First-principles data

[PBEsol+DMFT] TiP₂S₆ (R3): calculated band gap = 1.4 eV